N2 on Hf/N-terminated HfN(100); rev-vdW-DF2 (remark: the program warned about an electronic state); ΔZPE of adsorption 0.04 eV; Bader charge on the adsorbate (net) -0.35 e; ΔΦ upon adsorption (1 adsorbate per 1.03 nm²) 0.31 eV; harmonic ν_max of the adsorbate 2037 cm⁻¹
an O vacancy in amorphous In-Ga oxide (In:Ga = 1:1), mean over samples; r²SCAN (remark: a learned potential made the glass; not checked against measurements; the RPA puts such levels lower in energy); trap depth below EC of the (+2/0) level, with the energetically preferred site taken for each charge -0.45 eV
dissociation of adsorbed AlCl2 into adsorbed AlCl and Cl on the Al/Ir-terminated IrAl(110) surface; optB88-vdW//rev-vdW-DF2 (remark: this method puts whole depositions too far uphill); reaction energy with each species adsorbed separately 0.19 eV
tetragonal Y5Al3C4 (space group P4/mbm), r2SCAN structure; r2SCAN with spin–orbit coupling; ballistic conductance per unit area across the (001) plane 0.275 ×10¹⁵ S/m²; ballistic conductance per unit area across the (100) plane 0.190 ×10¹⁵ S/m²; ballistic conductance per unit area across the (110) plane 0.201 ×10¹⁵ S/m²; ballistic conductance per unit area across the (101) plane 0.271 ×10¹⁵ S/m²; ballistic conductance per unit area across the (111) plane 0.267 ×10¹⁵ S/m²
CCHCHCHC* + O* → CCHCHCC* + OH* on Ru(10-15); optB88-vdW//rev-vdW-DF2 (remark: not checked against measurements); reaction energy with each species adsorbed separately 0.58 eV
cristobalite-like GeSe2 (space group I-42d), interstitial H; DD-RSH-CAM (remark: not checked against measurements); (+/-) transition level above the valence band 1.80 eV; (+/-) transition level below the conduction band 1.07 eV
La_Hf in the TiN(001)/m-HfO2(010)/TiN(001) stack with 7.5 excess O per nm², 3.0 Å from the electrode's outer plane at interface 1, in the monoclinic HfO2, at a site bonded to 7 O, 9.4×10¹³ per cm²; LAK (remark: one site in one model; includes another atom's leaving its site; includes a wider rearrangement of the stack; not checked against measurements); energy of formation with respect to double hexagonal close-packed lanthanum and hexagonal close-packed hafnium, with the Fermi level set by the electrode 2.03 eV
Cl-terminated Si(100)-(2×1) (one Cl per dimer atom), surface Si atom (bonded to Cl and 3 Si; 1.9 Å below the surface's top heavy atom; one of 8 alike); HSE06 ΔSCF on r2SCAN+rVV10 geometries; vacuum-referenced Si 2p3/2 core-level binding energy calibrated against one experimental peak 105.94 eV; silicon 2p3/2 core-electron binding energy shift (ΔCEBE) from the same level in the substrate 0.87 eV
α-quartz SiO2(0001) with 9.7 OH per nm², all in geminal Si(OH)2 pairs, etch step (*O)SiF3 + HF(g) + H2O(g) → *OH + H2O(g) + SiF4(g) (HF breaking the last Si-O back bond, with H2O as the proton's relay; once the site has reacted with 1 HF), 1.44 nm² cell; ωB97M-V//r2SCAN+rVV10 with a CCSD(T) cluster correction (remark: r2SCAN+rVV10 missed its lab check on barriers; a higher saddle may lie on the way); forward activation barrier from an intermediate state 1.10 eV; TS energy relative to separated reactants 0.08 eV; reverse barrier from an intermediate 1.03 eV; overall activation energy with desorption included, taken as the largest climb from any state to a later one 1.14 eV
monoclinic hafnium dioxide (space group P2_1/c), substitutional S on the O site, in its lowest form at each charge; r²SCAN (remark: not checked against measurements); trace of the relaxation volume tensor for q = +2, EF at the VBM 6.3 Å³; charge-state +2 relaxation volume, Fermi level pinned to the conduction band edge 8.0 Å³; strain derivative of the defect formation energy, dE_f/dε, for biaxial tension in the (001) plane, q = +2, EF at the VBM -198 meV/%; slope of defect formation energy vs. tensile strain, uniaxial stress along [100], charge +2, Fermi level at the valence band edge -5 meV/%
Si32C16O48H32 model of organosilicate glass (SiCOH) in which one bridge in four is CH2, reaction Si-O + HCl → Si-Cl + H-O of one molecule with one Si-O bond, at one 1.63 Å bond picked for a low product, with the attacked Si bonded to 3 O and 1 C, and the leaving O to 2 Si at an angle of 148° to the bond; PBE0-D3(BJ) on r2SCAN+rVV10 geometries (remark: the same calculation in r2SCAN+rVV10 missed its lab check on reaction energies; the glass is a bond-switching model); reaction energy relative to the gas-phase molecule and the pristine glass (negative = exothermic) 0.00 eV
a-InGaZnO (In:Ga:Zn = 1:3:6), Zn atom (bonded to 4 O; 3.88 Å from the defect) at an O vacancy (charge 0; the missing O was bonded to 1 In, 2 Ga and 1 Zn; nearest metals Ga at 1.6 Å, Ga at 1.7 Å, Zn at 1.8 Å, In at 2.8 Å and Ga at 3.2 Å); HSE06 on r2SCAN geometries (remark: such values missed their lab check; a learned potential made the glass); ⁶⁷Zn C_Q 23.8 MHz